Ge4P7N (space group R3)
functional: WC
remark: doubtful: it includes the strain energy of another functional's geometry
energy relative to the composition-weighted average of GeN₂ and GeP₂ in their Pa3̄ forms: 73.92 meV per atom